Simulation summary

With DFT-r2SCAN, we obtain for a Si atom occupying a Cu lattice site (Si_Cu) (site 2 of 2) in famatinite-type Cu₃SbSe₄ (1 out of 24) a density of states within about 0.4 eV of the Fermi energy of 0.384 states/eV per atom. Calculations on rhombohedral CaSn₂Bi₂(101̄1) surface (R3̄m) (film thickness 3.9 Å) with DFT-r2SCAN yield a density of states within about 0.2 eV of the Fermi energy of 0.588 states/eV per atom. Calculations on a H atom occupying an O lattice site (H_O) (site 3 of 3) in rhombohedral Ta₂Cr₂O₁₁ (R3̄m) (1 out of 22) with vdW-DF-C09 yield a net spin magnetisation per cell of 0.969 μ_B. Calculations on monoclinic InGaAl₄SbAs₅ (Cm) with DFT-HSE06 yield an atomic volume of 25 A^3/atom. Calculations on monoclinic Ag₂Te₂S(0 1 0) surface (C2/m) (film thickness 4.2 Å) with DFT-HSE06 yield a theoretical band gap Eg of 0.3 eV. Calculations on hexagonal SrAu₂In(101̄0) surface (P6₃/mmc) (film thickness 12.4 Å) with r²SCAN+SOC yield a density of states within about 0.2 eV of the Fermi energy of 0.459 states/eV per atom. With r²SCAN+SOC, we obtain for a neutral H interstitial in ZrRh5P (P4/mmm) (28-atom cell, from the pure elements) an E_form of -0.2 eV. Calculations on a Co atom occupying a Pb lattice site (Co_Pb) in orthorhombic lead dioxide (Pnma) (1 out of 8) with r²SCAN+rVV10 yield a substitutional energy of 0.8 eV. Calculations on hexagonal MoNi₂(112̄0) surface (P6/mmm) (film thickness 10.1 Å) with r²SCAN+rVV10 yield an electron work function of 5.0 eV. With SevenNet-0 (machine-learned potential), we obtain for hexagonal Ag₂V₃S₆Se(101̄0) surface (P6̄2m) (film thickness 14.1 Å) a surface formation energy of 0.7 J/m2. Calculations on a (010) film of BaSr2Ga2Si2 (about 12 Å thick (on the ordered crystal's own axes), with Na for the outermost Ba) with HISS yield a density of states within about 0.2 eV of the Fermi energy of 0.246 states/eV per atom. Calculations on monoclinic InAl₃P₂As₂(0 1 0) surface (Cm) (film thickness 10.0 Å) with r²SCAN+D3(BJ) yield an E_vac − E_VBM of 5.7 eV. Calculations on orthorhombic Ba₄ZnAg₃Pb₄ (Imm2) with DFT-PBEsol (remark: doubtful: the cells may differ in a second way, such as a distortion that only some of them made, so their differences needn't come from the stated change) yield a BaZnPb–BaAgPb mixing energy (P63/mmc endmembers as reference) of -3.064 meV atom⁻¹. Calculations on an O atom occupying a F lattice site (O_F) in cubic manganese hexafluorotitanate (Fm3̄m) (1 out of 24) with BEEF-vdW (remark: doubtful: it includes the strain energy of another functional's geometry) yield a substitutional energy of 2.0 eV. With DFT (LDA), we obtain for tetragonal SrCuNiP₂(1 0 0) surface (I4̄m2) (film thickness 12.0 Å) (remark: doubtful: it includes the strain energy of another functional's geometry) a surface formation energy of 1.2 J/m2. When bulk NiWO4 (wolframite, P2/c) is measured, the band gap is 2.97 eV. Calculations on wolframite nickel tungstate(0 1 0) surface (film thickness 5.6 Å) with GW (G₀W₀@r²SCAN) (remark: not the ground state) yield a theoretical band gap Eg of 5.2 eV.